vdW-DF3-opt1 run on BaO (space group F-43m) finished: energy per atom referenced to the P63mc structure = 1.53 meV/atom
HSE06 hybrid DFT run on BaPdO3 (space group P63/mmc) (remark: doubtful: it includes the strain energy of another functional's geometry) finished: energy per atom referenced to the P63mc structure = 12.96 meV/atom
r2SCAN meta-GGA run on SiC (space group P42/mnm) finished: energy per atom referenced to the P63mc structure = 84.09 meV/atom